DFT results

Calculations on the reaction O-H* + Mo(MeCp)(CO)2(NO) → O-Mo(CO)2(NO)* + MeCpH (Mo(MeCp)(CO)2(NO) = dicarbonyl(methylcyclopentadienyl)(nitrosyl)molybdenum) at a full inhibitor layer of acetic acid (bound by AcOH + OH* → C2H3O2* + H2O; 5.4 per nm²) on amorphous Al₂O₃ surface bearing 7.2 OH groups per nm² (in-plane cell area 1.11 nm², pressure of the gas 10 Pa) with transition-state theory on ωB97M-V//r2SCAN+rVV10 (remark: not checked against measurements; one patch of a glass that a learned potential made; the reference layer relaxed to a lower form; the slab has a lower form; with estimated vibrations) yield a log₁₀ of the net reaction rate per surface site (s⁻¹) at 150 °C, side reactions ignored of -34.4, a log₁₀ of the net reaction rate per surface site (s⁻¹) at 250 °C, side reactions ignored of -28.3 and a log₁₀ of the net reaction rate per surface site (s⁻¹) at 350 °C, side reactions ignored of -24.1.
With transition-state theory on optB88-vdW//r2SCAN+rVV10, we obtain for the reaction N-H* + MoOF4 → N-MoOF3* + HF at a full inhibitor layer of acetylacetone (enol) (bound by Hacac + NH2* → C5H7O2* + NH3; 3.4 per nm²) on amorphous Si₃N₄ surface with 4.3 NH₂ nm⁻² and 4.3 NH nm⁻² (in-plane cell area 1.16 nm², pressure of the gas 10 Pa) (remark: not checked against measurements; from a constrained structure, not a true saddle; its edge-sharing tetrahedra may be unusually reactive; one patch of a glass that a learned potential made; the slab has a lower form; with estimated vibrations) a log₁₀ of the net reaction rate per surface site (s⁻¹) at 250 °C, side reactions ignored of -5.4, a log₁₀ of the net reaction rate per surface site (s⁻¹) at 400 °C, side reactions ignored of -3.8 and a log₁₀ of the net reaction rate per surface site (s⁻¹) at 550 °C, side reactions ignored of -2.8.
With transition-state theory on rev-vdW-DF2//r2SCAN+rVV10, we obtain for the reaction O-H* + Ru(EtCp)(dmpd) → O-Ru(EtCp)* + Hdmpd (Ru(EtCp)(dmpd) = (2,4-dimethylpentadienyl)(ethylcyclopentadienyl)ruthenium) at a full inhibitor layer of (dimethylamino)trimethylsilane (bound by SiMe3(NMe2) + H* → SiC3H9* + C2H7N; 2.8 per nm²), less one molecule per cell, on amorphous SiO₂ surface bearing 4.1 OH groups per nm² (in-plane cell area 1.45 nm², pressure of the gas 10 Pa) (remark: not checked against measurements; from a constrained structure, not a true saddle; one patch of a glass that a learned potential made; the slab has a lower form; the top may be a constrained point on the way into the layer; with estimated vibrations) a log₁₀ of the net reaction rate per surface site (s⁻¹) at 150 °C, side reactions ignored of -16.5, a log₁₀ of the net reaction rate per surface site (s⁻¹) at 250 °C, side reactions ignored of -13.7 and a log₁₀ of the net reaction rate per surface site (s⁻¹) at 350 °C, side reactions ignored of -11.7.
With transition-state theory on rev-vdW-DF2//r2SCAN+rVV10, we obtain for the reaction Ru(EtCp)2 → C14H17Ru* + H* (by C-H scission; Ru(EtCp)2 = bis(ethylcyclopentadienyl)ruthenium) at a full inhibitor layer of 1-hexyne (bound by BuCCH → C6H9* + ½ H2; 6.3 per nm²), less one molecule per cell, on clean Ru(0001) (in-plane cell area 1.57 nm², pressure of the gas 10 Pa) (remark: not checked against measurements; assumes that the H is carried off; with estimated vibrations) a log₁₀ of the net reaction rate per surface site (s⁻¹) at 150 °C, side reactions ignored of -26.6, a log₁₀ of the net reaction rate per surface site (s⁻¹) at 250 °C, side reactions ignored of -21.9 and a log₁₀ of the net reaction rate per surface site (s⁻¹) at 350 °C, side reactions ignored of -18.6.